DFT results

When a pair made of a La atom occupying a Hf lattice site and a Ta atom occupying a Hf lattice site in monoclinic hafnium(IV) oxide (space group P21/c, No. 14) is calculated with DFT-HSE06 (remark: the host may rearrange around La_Hf–Ta_Hf(+2); the host may rearrange around La_Hf(+2)), the pairing energy for Fermi level at the host's own trapped hole's level (positive means attraction) is -0.03 eV.
We ran DFT-HSE06 on a pair made of a P atom occupying a Si lattice site and a P atom occupying a Si lattice site in 4H-carborundum and found that its pairing energy for Fermi level at the valence band maximum (positive means attraction) is -0.51 eV, its pairing energy for Fermi level in the middle of the gap (positive means attraction) is -0.51 eV, its pairing energy for Fermi level at the conduction band minimum (positive means attraction) is -0.09 eV and its pairing energy for neutral pair from neutral constituents (positive means attraction) is -0.09 eV.
We ran DFT-HSE06 on a pair made of a N atom occupying an O lattice site and a Sc atom occupying a Zr lattice site in monoclinic zirconium(IV) oxide (space group P21/c, No. 14) (remark: the host may rearrange around N_O–Sc_Zr(+3)) and found that its pairing energy for N_{O}[4+] + Sc_{Zr}[1-] → (N_{O}–Sc_{Zr})[3+] (positive means attraction) is 1.11 eV.
When a pair made of an Al atom occupying a Hf lattice site and a Ta atom occupying a Hf lattice site in ordered Hf0.5Zr0.5O2 (space group Pc, No. 7) (an ordered alloy) is calculated with DFT-HSE06 (remark: the host may rearrange around Al_Hf–Ta_Hf(+2); the host may rearrange around Al_Hf(+1)), the pairing energy for Al_{Hf}[1+] + Ta_{Hf}[1+] → (Al_{Hf}–Ta_{Hf})[2+] (positive means attraction) is 0.14 eV.
When P on Si's site next to interstitial O in beta-Si3N4 (space group P63/m) is calculated with PBE0 (remark: the host may rearrange around O_i(-2)), the pairing energy for P_{Si}[1+] + O_{i}[2-] → (P_{Si}–O_{i})[1-] (positive means attraction) is 1.90 eV.
When a pair made of a Ti atom occupying an Al lattice site and an Y atom occupying an Al lattice site in sapphire (aluminum(III) oxide) is calculated with PBE0, the pairing energy for Ti_{Al}[1+] + Y_{Al}[1+] → (Ti_{Al}–Y_{Al})[2+] (positive means attraction) is -0.10 eV, the pairing energy for Ti_{Al}[1+] + Y_{Al}[0] → (Ti_{Al}–Y_{Al})[1+] (positive means attraction) is 0.19 eV, the pairing energy for Ti_{Al}[0] + Y_{Al}[0] → (Ti_{Al}–Y_{Al})[0] (positive means attraction) is 0.08 eV and the pairing energy for Ti_{Al}[1-] + Y_{Al}[0] → (Ti_{Al}–Y_{Al})[1-] (positive means attraction) is 0.29 eV.
We ran DFT-HSE06 on a pair made of a N atom occupying an As lattice site and a Li interstitial defect in gallium monoarsenide (remark: the host may rearrange around N_As–Li_i(-1)) and found that its pairing energy for N_{As}[0] + Li_{i}[1+] + 2 e⁻ → (N_{As}–Li_{i})[1-] (positive means attraction) is 0.10 eV.
We ran DFT-HSE06 on a pair made of a Si atom occupying an Al lattice site and a Zn atom occupying an Al lattice site in aluminium nitride and found that its pairing energy for Si_{Al}[1+] + Zn_{Al}[0] → (Si_{Al}–Zn_{Al})[1+] (positive means attraction) is 0.18 eV and its pairing energy for Si_{Al}[1+] + Zn_{Al}[1-] → (Si_{Al}–Zn_{Al})[0] (positive means attraction) is 0.65 eV.